Rh4Si4Y (I4/mmm) / r2SCAN meta-GGA / theoretical bandgap: 0.00 eV
CdVO3Cl (C2/m) / r2SCAN+rVV10 / mass per unit volume: 4.91 g/cc / energy relative to competing phases: 22 meV/atom / energy of cohesion: 4.78 eV atom⁻¹
MnPtSb (F-43m), transition: Curie / r2SCAN linear response, mean field / linear-response mean-field estimate of the Curie point: 867 K
BaGa2GeS6 (P1) / an optimally tuned hybrid (PBE-based) / tuned amount of Fock exchange in the short range: 29.7 % / second central moment of the Wannier function used in the tuning procedure: 2.32 Å²
DyNi4P2 (P42/mnm) / DFT (PBE) / mass per unit volume: 8.38 g/cc / D(EF): 0.76 per eV per atom
AsBe2CaP (Pnma) / HSE06 hybrid DFT / theoretical bandgap: 1.14 eV
AcAsSrTe (P4/nmm) / HSE06 hybrid DFT / theoretical bandgap: 0.81 eV
Bi4PbS3Te4 (P-3m1) / optB86b-vdW / magnetic moment per atom: 0.00 μ_B/atom
O3PbZr (R3c) / DFT (PBE) / magnetic moment per atom: 0.00 μ_B/atom
Ba2Bi2Mg2O (I4/mmm) / r2SCAN+rVV10 / V/N: 28.0 Å3/atom
Al5Ta6W4 (Cmmm) / DFT (PBE) / formation energy from the elements: -0.17 eV atom⁻¹
AsF5MnSr3 (R3m) / r2SCAN meta-GGA / formation energy from the elements: -3.33 eV atom⁻¹
B2 HfPt (Pm-3m) / DFT (PBE) / magnetic moment per atom: 0.00 μ_B/atom
C2MgN4Ni (Pnnm) / r2SCAN+rVV10 / formation energy from the elements: -0.38 eV atom⁻¹
AsCl7 (P21/m) / r2SCAN+rVV10 / formation energy from the elements: -0.51 eV atom⁻¹
Cu2O4P (I-42m), metal: Li, role: cathode / r2SCAN meta-GGA / average discharge voltage to a 1.5 V cutoff vs. Li metal: 3.30 V / specific capacity Q for Li at potentials ≥ 1.5 V: 362 mAh/g / relative volume change upon reaction with lithium down to 1.5 V: 21 % / maximum relative contribution of copper reduction to the capacity: 100 %